First-principles data

Crystal & Case & Method & Remark & Result \\
\hline
free-standing (001) slab of polar orthorhombic (Pca21) Hf0.5Zr0.5O2 with 6 cation layers & polar axis c, Hf and Zr in alternate planes, at +3% biaxial strain, with 1 × (OH⁻ added on the positive face and H⁺ added on the negative face) per 28 Å² cell & HSE06 on r²SCAN+rVV10 geometries & not checked against measurements; includes the effect of the field from its faces' net charge & excess energy per surface area (mean of both faces, relative to the equally strained crystal and free H2O at 0 K) 1.173 J/m²; energy relative to the bulk monoclinic (P21/c) phase without strain and free H2O at 0 K 488.3 meV per cation \\
free-standing (111) slab of polar orthorhombic (Pca21) HfO2 with 5 cation layers & polar along c, each face carrying 4 HF per 45 Å² surface cell & LDA on r²SCAN+rVV10 geometries & not checked against measurements; includes the effect of the field from its faces' net charge & excess energy per surface area (mean of both faces, relative to the crystal and free HF at 0 K) -1.043 J/m²; energy relative to the bulk monoclinic (P21/c) phase and free HF at 0 K -243.7 meV per cation; energy change from the bare film (per HF taken up, negative if favorable) -1.900 eV \\